DFT results

Within revPBE, the (112̄0) face of Ge₃Si (P3m1) (film thickness: 10.0 Å, termination: H) is found to have an E_vac − E_CBM of 3.17 eV.